Calculated properties

| crystal | system | theory | remark | result |
|---|---|---|---|---|
| Rh(MeCp)(chd) adsorbed on Rh(111) precovered with 7.6 O per nm² | 1.57 nm² cell, chd: 1,3-cyclohexadiene | RPBE//rev-vdW-DF2 | the same calculation in rev-vdW-DF2 missed its lab check on clean surfaces; includes a transfer of charge that depends on the cell, and is probably overstated; the layer has a lower arrangement that the search missed; the search may have missed a lower arrangement of the layer; it binds differently on the clean surface | ΔΔE_ads vs. clean surface (positive = weaker binding) -0.42 eV |
| isolated Pt adatom on Ag(110) | - | r²SCAN+rVV10 | the adatom is metastable, as it's lower once it enters or rearranges the surface | shortest adatom–Ag bond length at the global-minimum site 2.62 Å; height above the topmost atom of the clean surface at the most stable adsorption site 1.09 Å; Bader charge in the most favourable adsorption site -0.50 e; magnitude of the Hirshfeld atomic spin population N↑ − N↓ of the adatom at the minimum-energy site 0.00 Bohr magnetons |